{"formula": "V2AlFeNi2O8", "sg": "C2/m, no. 12", "xc": "r2SCAN+U", "bulk modulus [GPa]": 203}
{"formula": "In5Tl6AuRb6Cs2", "sg": "R-3, no. 148", "xc": "r2SCAN+rVV10", "bulk modulus [GPa]": 14}
{"formula": "Ba4PbC3", "sg": "C2/m", "xc": "r2SCAN", "bulk modulus [GPa]": 33}
{"formula": "Y-Fe-Os compound YFeOs", "sg": "Cmcm, no. 63", "xc": "r2SCAN", "bulk modulus [GPa]": 147}
{"formula": "Ti-Nb-Al compound Ti4NbAl", "sg": "P2_1/m, no. 11", "xc": "r2SCAN", "bulk modulus [GPa]": 121}
{"formula": "manganese osmium boride Mn3OsB", "sg": "P4mm, no. 99", "xc": "r2SCAN", "bulk modulus [GPa]": 144}
{"formula": "barium tin iridium oxide Ba4SnIr2O12", "sg": "R-3m, no. 166", "xc": "r2SCAN", "bulk modulus [GPa]": 114}
{"formula": "Au-Al compound AuAl", "sg": "Pnma, no. 62", "xc": "r2SCAN", "bulk modulus [GPa]": 116}
{"formula": "CaCdO2", "sg": "R-3m", "xc": "r2SCAN+rVV10", "bulk modulus [GPa]": 135}
{"formula": "Cs10CrO5(N3)5F", "sg": "P1", "xc": "r2SCAN+rVV10", "bulk modulus [GPa]": 17}
{"formula": "Heusler MnRh2Si", "xc": "r2SCAN", "bulk modulus [GPa]": 229}
{"formula": "V11MnN6H2", "sg": "Cm, no. 8", "xc": "r2SCAN", "bulk modulus [GPa]": 254}